Computed values

Hf2VS6 (space group R-3), at 2 GPa by r²SCAN+rVV10 => magnetization M 0.11 μB per atom